Hf6RuBi2 [P-62m, #189] / DFT (r2SCAN) / bulk modulus K: 123 GPa
BiRhO3 [R3c] / DFT (r2SCAN) / bulk modulus K: 146 GPa
MgRhP [P-62m] / DFT (r2SCAN) / bulk modulus K: 150 GPa
NdPtSb [P63mc] / DFT (r2SCAN) / bulk modulus K: 96 GPa
YbBi2O4Br [P4/mmm, #123] / DFT (r2SCAN) / bulk modulus K: 76 GPa
Ta2Mo5 [R-3m, #166] / DFT (r2SCAN) / bulk modulus K: 255 GPa
double perovskite Ba2NiMoO6 / r²SCAN+U / bulk modulus K: 144 GPa
ZnPt2O6 [P-31m, #162] / DFT (r2SCAN) / bulk modulus K: 156 GPa
ZrIrGa [P-62m, #189] / DFT (r2SCAN) / bulk modulus K: 178 GPa
Sr2Cu4ZnSi3 [P-4m2] / DFT (r2SCAN) / bulk modulus K: 86 GPa
Sc4N2S3 [C2/m, #12] / DFT (r2SCAN) / bulk modulus K: 100 GPa
ScCo5Ga7 [Imm2, #44] / DFT (r2SCAN) / bulk modulus K: 135 GPa
C16H12CdN2O8 [P2/c, #13] / r²SCAN+rVV10 / bulk modulus K: 19 GPa
G-phase Mg6Ni16Si7 / DFT (r2SCAN) / bulk modulus K: 166 GPa
Mg2Rh3Ga [Cmmm, #65] / DFT (r2SCAN) / bulk modulus K: 152 GPa
ZrCr6Ge6 [Amm2, #38] / DFT (r2SCAN) / bulk modulus K: 88 GPa